First-principles data

| Compound | Space group | Case | Functional | Result |
|---|---|---|---|---|
| cubic Bi2Sn2O7 | - | mobile electrons | r2SCAN + spin-orbit coupling | Seebeck coefficient α for a doping density of 1e+18/cm³ at 300 K -398 uV/K; Seebeck coefficient α for a doping density of 1e+19/cm³ at 300 K -208 uV/K; Seebeck coefficient α for a doping density of 1e+20/cm³ at 300 K -67 uV/K; Seebeck coefficient α for a doping density of 1e+21/cm³ at 300 K -69 uV/K |
| orthorhombic HgSnS | Cmcm | mobile electrons | HSE06 + spin-orbit coupling | Seebeck coefficient α for a doping density of 1e+18/cm³ at 600 K -18 uV/K; Seebeck coefficient α for a doping density of 1e+19/cm³ at 600 K -19 uV/K; Seebeck coefficient α for a doping density of 1e+20/cm³ at 600 K -27 uV/K; Seebeck coefficient α for a doping density of 1e+21/cm³ at 600 K -24 uV/K |
| monoclinic Ti3SnO7 | P21/m | hole transport | HSE06 + spin-orbit coupling | Seebeck coefficient α for a doping density of 1e+18/cm³ at 300 K 707 uV/K; Seebeck coefficient α for a doping density of 1e+19/cm³ at 300 K 509 uV/K; Seebeck coefficient α for a doping density of 1e+20/cm³ at 300 K 311 uV/K; Seebeck coefficient α for a doping density of 1e+21/cm³ at 300 K 122 uV/K |
| NaCl | - | mobile electrons | r2SCAN + spin-orbit coupling | Seebeck coefficient α for a doping density of 1e+18/cm³ at 600 K -468 uV/K; Seebeck coefficient α for a doping density of 1e+19/cm³ at 600 K -273 uV/K; Seebeck coefficient α for a doping density of 1e+20/cm³ at 600 K -106 uV/K |
| MgFeSi2O6 | C2/c | - | r2SCAN+U | first-neighbor distance r(Si–O) 1.59 Å; first-neighbor distance r(Mg–O) 2.02 Å; first-neighbor distance r(Fe–O) 2.06 Å |
| TlFeSe2 | C2/m | - | r2SCAN+rVV10 | average frequency weighted by the Tl partial VDOS 37 cm^-1; average frequency weighted by the Fe partial VDOS 214 cm^-1; average frequency weighted by the Se partial VDOS 129 cm^-1 |
| monoclinic NiPSe3 | C2/m | 600 K | r2SCAN+rVV10 | percentage ratio of third-order to harmonic forces under classical thermal sampling 23; 100 × τ_4ph⁻¹/τ_total⁻¹ for heat-carrying modes 10; off-diagonal contribution to lattice thermal conductivity in percent 4 |
| MgCdTe2 | Pmn21 | electrons | HSE06 + spin-orbit coupling | Seebeck coefficient α for a doping density of 1e+18/cm³ at 900 K -406 uV/K; Seebeck coefficient α for a doping density of 1e+19/cm³ at 900 K -217 uV/K; Seebeck coefficient α for a doping density of 1e+20/cm³ at 900 K -88 uV/K |